- NiPt3O8, isolated sheet: HISS calculated largest Eg near the Fermi energy 2.931 eV, calculated occupied-unoccupied gap 2.931 eV
- tetragonal Ru2VSi in P4/mmm, no. 123, Mo_V, 1 in every 8 substituted: hybrid DFT (HSE06) (remark: doubtful: the cell isn't fully relaxed) density of states within about 0.4 eV of the Fermi energy 0.151 states/eV per atom, near-EF spin polarization 82.59 %, net magnetic moment of the simulation cell (spin only) 9.055 Bohr magnetons, highest spin magnetic moment among all atomic sites 1.523 Bohr magnetons
- rhombohedral Cu3Fr3Sb2 in R-3m, no. 166: DFT (r2SCAN) mh* (harmonic average over directions) 0.808 m0, polycrystalline shear modulus in the Voigt-Reuss-Hill approximation 5.33 GPa, VRH Young's modulus 14.56 GPa, single-crystal elastic constant C11 26.41 GPa, single-crystal elastic constant C12 11.17 GPa, single-crystal elastic constant C13 13.18 GPa
- Ga7AlP7As in Cm, Ge substituting for P (site 1 of 7), 1 in 14: hybrid DFT (HSE06) (remark: doubtful: it includes the strain energy of another functional's geometry) substitutional energy 1.9 eV
- tetragonal Pt3LaSb in I4mm, no. 107, v_Pt (q = 0) (9-fold site), 25-atom supercell, elemental reference states: r2SCAN+SOC (remark: doubtful: it includes the strain energy of another functional's geometry) defect formation energy 1.7 eV
- tetragonal Al6Zn2Sr in P4/mmm, no. 123, Ba_Sr, 1 in every 4 substituted: DFT (r2SCAN) substitutional energy 0.4 eV
- hexagonal InCu (10-10) surface in P6/mmm, no. 191, 15.3 Å thick: WC (remark: doubtful: it includes the strain energy of another functional's geometry) surface energy σ 1.2 J/m^2
- tetragonal Fe2ErSi2 in I4/mmm, no. 139: DFT (r2SCAN) (remark: doubtful: it includes the strain energy of another functional's geometry) ΔEf -0.6 eV/atom
- GeO2, film, in (001) orientation,, approx. thickness 10 Å, S instead of the outermost O: DFT (r2SCAN) E_vac − E_VBM 5.4 eV
- CuPtSb in F-43m, (110) surface, 10.7 Å film: DFT (r2SCAN) density of states within about 0.2 eV of the Fermi energy 0.512 states/eV per atom
- rhombohedral FeMn in R-3m, no. 166: MACE-MPA-0 (machine-learned potential) volume 11 Å³/atom
- rhombohedral W4C3 in R-3m, no. 166: MS-B86bl density of states within about 0.4 eV of the Fermi energy 0.487 states/eV per atom